Calculated properties

formula & space group & case & theory & remark & result \\
\hline
tetragonal Au4Al3 & I4/mmm, no. 139 & [110], [001] shear strain component = +1.8% & TASK & - & DOS near E_F (about ±0.2 eV) 0.126 states/eV per atom \\
orthorhombic Y2IrSi & Amm2, no. 38 & - & PET-OMat-S (machine-learned potential) & - & formation energy per atom -0.9 eV/atom \\
cubic MgHfNiZn & F-43m, no. 216 & constrained to the MgHfPtZn lattice & PBEsol & - & DOS near E_F (about ±0.2 eV) 0.588 states/eV per atom; average v_F 4.000 10⁵ m/s; largest local magnetic moment (spin contribution) 0.000 μ_B; orientationally averaged unscreened plasma frequency 4.073 eV; product of resistivity and electron mean free path, averaged over directions 13.65 10⁻¹⁶ Ω m² \\
trigonal Cd3BeS3Te & P3m1, no. 156 & - & SCAN+rVV10 & doubtful: it includes the strain energy of another functional's geometry & formation energy per atom -0.6 eV/atom \\
orthorhombic Ba4SeTe3 & Pmmm, no. 47 & biaxial ε_∥ = -0.8%, (001) plane & HSE06 & - & calculated energy band gap 2.3 eV \\
tetragonal Ca2IrAgC & P4/mmm, no. 123 & - & PET-OMat-S (machine-learned potential) & - & stiffness matrix element C44 21.31 GPa; Poisson's ratio (Hill) 0.279; longitudinal wave speed c_L in a polycrystal 4.458 km s⁻¹; transverse sound velocity v_t of the polycrystalline aggregate 2.468 km s⁻¹; θ_D^el 298.9 K \\
cubic RhPdZnGa & F-43m, no. 216 & - & PBEsol & - & bulk modulus K 191 GPa \\
BaCuAgSnS3Se & P1 & - & PBEsol0 & - & calculated energy band gap 2.4 eV \\
rhombohedral CaSrF2 & R-3m, no. 166 & - & sX-LDA & - & calculated energy band gap 0.0 eV \\
HfTe2 & P63mc & -1% biaxial strain in the (0001) plane & r2SCAN+rVV10 & - & average volume per atom 31 A^3/atom \\
monoclinic BaBiAs & P21/m, no. 11 & - & mBEEF & - & average volume per atom 34 A^3/atom \\
monoclinic Y2SiTe & C2/m, no. 12 & - & HSE06 & - & average volume per atom 27 A^3/atom \\
trigonal RhPtNiAl3 & P3m1, no. 156 & - & PBEsol & without LO-TO splitting & highest-frequency Γ mode without LO–TO splitting 327 cm-1 \\
Ra2SrCaBr8 & C2/m & +3% uniaxial strain along [010] & PET-MAD-S 1.6 (machine-learned potential) & - & average volume per atom 37 A^3/atom \\
rhombohedral Y2Sc2AlN5 & R3m, no. 160 & +2% axial strain along [1-100] at fixed cross-section & HSE06 & - & calculated direct band gap 2.030 eV; total energy per atom referenced to zero strain 5.319 meV atom⁻¹; σ (uniaxial, tension positive) 6.992 GPa \\
monoclinic Rb4HClBr2 & P2/m, no. 10 & -3% axial strain along [001] at fixed cross-section & r2SCAN & - & lowest optical-branch frequency at the BZ center (negative for an imaginary mode) 32.29 cm-1 \\